DFT results

We ran DFT-PBE on a Ge-for-As substitution (next to 3 Bi) in rhombohedral As5Bi3 [R3m, rhombohedral] (5% Ge doping) and found that its lattice parameter a is 8.246 Å.
When a (010) film of NaO2 (about 8 Å thick) is calculated with optB86b-vdW, the N(E) within ~0.2 eV of EF is 1.136 states/eV per atom.
We ran DFT-PBEsol on a neutral O vacancy (site 6 of 8) in monoclinic NaO8V3 [P21/m, monoclinic] (supercell size: 48 atoms) and found that its total magnetic moment per cell is 2 μ_B.
We ran PET-OMAD-S (machine-learned potential) on a neutral Hf vacancy in HfReSi [P31m] (27-atom cell, from the pure elements) and found that its formation energy is 4.65 eV.